Computed values

| crystal | symmetry | functional | enthalpy of formation [eV per atom] |
|---|---|---|---|
| orthorhombic DyIn5PdY2 | Amm2, #38 | MACE-MPA-0 (machine-learned potential) | -0.57 |
| Zn2Ge3O8 | C2/m | PBEsol | -1.66 |